{"formula": "h-BN", "sg": "P6_3/mmc, no. 194", "case": "point defect N_B, at the measured lattice, charge +1, spin 1/2, about D3h symmetry, nucleus: B with 3 N at 1.45 Å, 3.63 Å from the atom with the most spin, mean of 6 alike", "xc": "HSE06", "¹¹B quadrupolar coupling constant CQ [MHz]": 3.71, "quadrupole asymmetry parameter": 0.01, "Voronoi atomic spin population ρ [electrons]": 0.001}